With r2SCAN+U, we obtain for the (10-11) surface of CaMnZr2O6 (R3) (on: cation) (remark: with the H2O and NH3 split) an E_ads(H2O) − E_ads(NH3) on a metal or metalloid ion of -0.88 eV.
With r2SCAN+U, we obtain for the (100) surface of CaMnO3 (Pnma) (remark: with the H2O and NH3 split) an E_ads(H2O) − E_ads(NH3) on a metal or metalloid ion of -0.67 eV.
Calculations on a (10-11)-oriented Zr2MnMgO6 surface (R3) with r2SCAN+U (remark: with the H2O and NH3 split) yield an E_ads(H2O) − E_ads(NH3) on a metal or metalloid ion of -0.71 eV.